rev-vdW-DF2 gives solid Cr(tBu-amd)2(C5H7N2) (C5H7N2 has SMILES Cc1cc(C)[n-]n1) (molecular crystal in the P21/c structure, primitive cell of 4 formula units) a mean Cr–N bond distance of 2.040 Å, a nearest H–H distance between neighbouring molecules of 2.23 Å, a shortest non-bonded C...H distance between molecules of 2.86 Å and a nearest C–C distance between neighbouring molecules of 3.59 Å.